First-principles data

clean TiN (100) facet, tetrakis(dimethylamido)molybdenum adsorbed on a full inhibitor layer of acetylacetone (enol) (bound by Hacac → C5H7O2* + ½ H2; 3.4 per nm²), less one molecule per cell,, 1.78 nm² cell
functional: transition-state theory on r²SCAN+rVV10
remark: not checked against measurements; with estimated vibrations
log10 of the rate constant of molecular desorption in s⁻¹ (150 °C): 11.7

a-Si3N4 with an areal density of 4.3 per nm² for NH2 and 4.3 per nm² for NH, tricarbonyl(trimethylenemethane)ruthenium adsorbed on a full inhibitor layer of butanoic acid (bound by nPrCOOH + NH2* → C4H7O2* + NH3; 4.3 per nm²), 1.16 nm² cell
functional: transition-state theory on r²SCAN+rVV10
remark: not checked against measurements; one patch of a glass that a learned potential made; the slab has a lower form; with estimated vibrations
log10 of the rate constant of molecular desorption in s⁻¹ (150 °C): 12.2

amorphous Al2O3 with 7.2 OH/nm², tetrakis(dimethylamido)molybdenum adsorbed on a full inhibitor layer of acetylacetone (enol) (bound by Hacac + OH* → C5H7O2* + H2O; 3.6 per nm²), 1.11 nm² cell
functional: transition-state theory on r²SCAN+rVV10
remark: not checked against measurements; one patch of a glass that a learned potential made; the slab has a lower form; with estimated vibrations
log10 of the rate constant of molecular desorption in s⁻¹ (150 °C): 12.4

wurtzite CoO(0001) with 5.7 bridging OH per nm² (a model of cobalt's native oxide), HfCl4 adsorbed on a full inhibitor layer of acetic acid (bound by AcOH + OH* → C2H3O2* + H2O; 5.7 per nm²), 1.40 nm² cell
functional: transition-state theory on HSE06-D3(BJ)//r²SCAN+rVV10
remark: not checked against measurements; with estimated vibrations
log10 of the rate constant of molecular desorption in s⁻¹ (150 °C): 11.9

bare Mo(110) slab, tricarbonyl(cycloheptatriene)molybdenum adsorbed on a full inhibitor layer of aniline (bound by aniline → C6H6N* + ½ H2; 2.6 per nm²), 1.54 nm² cell
functional: transition-state theory on rev-vdW-DF2//r²SCAN+rVV10
remark: not checked against measurements; its electronic state is in doubt; with estimated vibrations
log10 of the rate constant of molecular desorption in s⁻¹ (150 °C): 11.9

amorphous SiO2 with 4.1 OH/nm², (1-ethyl-1,4-cyclohexadiene)(ethylbenzene)ruthenium adsorbed on a full inhibitor layer of (dimethylamino)trimethylsilane (bound by SiMe3(NMe2) + H* → SiC3H9* + C2H7N; 2.8 per nm²), 1.45 nm² cell
functional: transition-state theory on ωB97M-V//r²SCAN+rVV10
remark: not checked against measurements; crowded by its periodic images; one patch of a glass that a learned potential made; the slab has a lower form; with estimated vibrations
log10 of the rate constant of molecular desorption in s⁻¹ (150 °C): 11.5
log10 of the rate constant of molecular desorption in s⁻¹ (250 °C): 13.0

bare Cu(111) slab, tetrakis(dimethylamido)hafnium adsorbed on a full inhibitor layer of pivalic acid (bound by tBuCOOH → C5H9O2* + ½ H2; 3.4 per nm²), less one molecule per cell,, 1.48 nm² cell
functional: transition-state theory on rev-vdW-DF2//r²SCAN+rVV10
remark: not checked against measurements; the inhibitors move aside, over an unknown barrier; with estimated vibrations
log10 of the rate constant of molecular desorption in s⁻¹ (150 °C): 12.6

amorphous HfO2 with 6.7 OH/nm², bis(cyclopentadienyl)dimethylhafnium adsorbed on a full inhibitor layer of acetylacetone (enol) (bound by Hacac + OH* → C5H7O2* + H2O; 3.3 per nm²), less one molecule per cell,, 1.19 nm² cell
functional: transition-state theory on rev-vdW-DF2//r²SCAN+rVV10
remark: not checked against measurements; one patch of a glass that a learned potential made; with estimated vibrations
log10 of the rate constant of molecular desorption in s⁻¹ (150 °C): 12.7

bare W(110), tetrakis(dimethylamido)hafnium adsorbed on a full inhibitor layer of 1-hexyne (bound by BuCCH → C6H9* + ½ H2; 5.4 per nm²), 1.48 nm² cell
functional: transition-state theory on r²SCAN+rVV10
remark: not checked against measurements; with estimated vibrations
log10 of the rate constant of molecular desorption in s⁻¹ (150 °C): 12.5

hydroxylated monoclinic ZrO2(-111), with 4.5 bridging OH per nm², bis(ethylcyclopentadienyl)ruthenium adsorbed on a full inhibitor layer of (dimethylamino)trimethylsilane (bound by SiMe3(NMe2) + H* → SiC3H9* + C2H7N; 3.0 per nm²), 1.33 nm² cell
functional: transition-state theory on HSE06-D3(BJ)//r²SCAN+rVV10
remark: not checked against measurements; with estimated vibrations
log10 of the rate constant of molecular desorption in s⁻¹ (150 °C): 11.8
log10 of the rate constant of molecular desorption in s⁻¹ (250 °C): 13.0

bare Ru(0001), (cyclopentadienyl)tris(dimethylamido)hafnium adsorbed on a full inhibitor layer of butanethiol (bound by BuSH → C4H9S* + ½ H2; 5.7 per nm²), less one molecule per cell,, 1.57 nm² cell
functional: transition-state theory on optB88-vdW//r²SCAN+rVV10
remark: not checked against measurements; with estimated vibrations
log10 of the rate constant of molecular desorption in s⁻¹ (150 °C): 9.4
log10 of the rate constant of molecular desorption in s⁻¹ (250 °C): 11.3
log10 of the rate constant of molecular desorption in s⁻¹ (350 °C): 12.5

amorphous Ta2O5 with 4.7 OH/nm², tetrakis(dimethylamido)hafnium adsorbed on a full inhibitor layer of bis(dimethylamino)dimethylsilane (bound by SiMe2(NMe2)2 + H* → SiC4H12N* + C2H7N; 3.1 per nm²), less one molecule per cell,, 1.27 nm² cell
functional: transition-state theory on rev-vdW-DF2//r²SCAN+rVV10
remark: not checked against measurements; one patch of a glass that a learned potential made; the slab has a lower form; with estimated vibrations
log10 of the rate constant of molecular desorption in s⁻¹ (150 °C): 12.8

AlN(0001) terminated by 75% Al-NH2 and 25% Al-NH3, following the surface step N-H(s) + MoF6 → N-MoF5(s) + HF, H2 adsorbed, 1.00 nm² cell
functional: transition-state theory on ωB97M-V//r²SCAN+rVV10
remark: not checked against measurements; the polar slab has an unscreened field; the precursor's own reaction is doubtful; the reference surface relaxed to a lower form
log10 of the rate constant of molecular desorption in s⁻¹ (150 °C): 12.9
log10 of the rate constant of molecular desorption in s⁻¹ (250 °C): 13.0
log10 of the rate constant of molecular desorption in s⁻¹ (350 °C): 13.0
log10 of the rate constant of molecular desorption in s⁻¹ (450 °C): 13.0

model native oxide of Cu: Cu2O(100), bridging OH coverage 5.6 per nm², tricarbonyl(trimethylenemethane)ruthenium adsorbed on a full inhibitor layer of acetic acid (bound by AcOH + OH* → C2H3O2* + H2O; 5.6 per nm²), less one molecule per cell,, 1.43 nm² cell
functional: transition-state theory on rev-vdW-DF2//r²SCAN+rVV10
remark: not checked against measurements; with estimated vibrations
log10 of the rate constant of molecular desorption in s⁻¹ (150 °C): 12.2

bare Co(0001) slab, bis(ethylcyclopentadienyl)ruthenium adsorbed on a full inhibitor layer of butanal (bound by butanal → C4H7O* + ½ H2; 6.1 per nm²), 1.47 nm² cell
functional: transition-state theory on optB88-vdW//r²SCAN+rVV10
remark: not checked against measurements; with estimated vibrations
log10 of the rate constant of molecular desorption in s⁻¹ (150 °C): 11.5
log10 of the rate constant of molecular desorption in s⁻¹ (250 °C): 12.8

amorphous TiO2 with 4.1 OH per nm², H2 adsorbed on a full inhibitor layer of acetic acid (bound by AcOH + OH* → C2H3O2* + H2O; 4.1 per nm²), 1.46 nm² cell
functional: transition-state theory on r²SCAN+rVV10
remark: this method missed its lab check on layers' densities and losses; one patch of a glass that a learned potential made
log10 of the rate constant of molecular desorption in s⁻¹ (350 °C): 13.0
log10 of the rate constant of molecular desorption in s⁻¹ (450 °C): 13.0

Si(110) surface with each topmost Si atom capped by one hydrogen atom, GeH4 adsorbed, 1.25 nm² cell
functional: transition-state theory on HSE06-D3(BJ)//r²SCAN+rVV10
remark: not checked against measurements
log10 of the rate constant of molecular desorption in s⁻¹ (150 °C): 12.3
log10 of the rate constant of molecular desorption in s⁻¹ (250 °C): 12.6
log10 of the rate constant of molecular desorption in s⁻¹ (350 °C): 12.7
log10 of the rate constant of molecular desorption in s⁻¹ (450 °C): 12.8